Simulation summary

Crystal, Symmetry, Case, Theory, Remark, Work function Φ [eV], measured
WO2, #225, "(110) facet, 5.2 Å film", r2SCAN+rVV10, -, 4.29, WO2 (P21/c): work function 4.95 eV
AlAuNiHf, #164, "(10-10) facet, 11.0 Å film", hybrid DFT (HSE06), -, 3.85, -
Y4Ru2Ag, -, "(0001) film, about 8 Å thick (on the ordered crystal's own axes), with Gd for the outermost Y", DFT (r2SCAN), -, 2.55, -
Ta2W2Mo, R-3m, "(10-11) surface, 11.3 Å film", DFT (r2SCAN), -, 3.81, -
GaPdLa, #189, "(10-10) facet, 6.2 Å film", hybrid DFT (HSE06), -, 2.32, -
rhombohedral SmOF, -, "(0001) facet, 6.4 Å film", DFT (r2SCAN), -, 4.98, -
Ir3Cr, #194, "(0001) facet, 6.4 Å film", vdW-DF-C09, doubtful, 5.22, -
Fe, #191, "(10-10) facet, 7.8 Å film", DFT-PBEsol, doubtful, 4.33, Fe (Im-3m): work function 4.31 eV (recommended value for pure surface)
Zn3Pd2PtZr3, #189, "(10-10) facet, 12.3 Å film", DFT-PBEsol, -, 3.98, -
CoCr2, #139, "(110) facet, 8.5 Å film", hybrid DFT (HSE06), -, 4.37, -
PdRh5Y6, #65, "(010) facet, 14.4 Å film", hybrid DFT (HSE06), -, 3.43, -
NiSrSi3, #107, "(100) facet, 6.2 Å film", MGGAC, -, 3.87, -